Crystal	Space group	Method	Remark	Energy of mixing from K2OsO2Cl4 and K2OsO2Br4 in the I4/mmm structure [meV/atom]
K2OsO2Br2Cl2	Fmmm	MS0	doubtful: the cell and its end members may not have kept one structure	1.516
OsK2O2BrCl3	Fmm2, No. 42	MS0	doubtful: the cell and its end members may not have kept one structure	2.917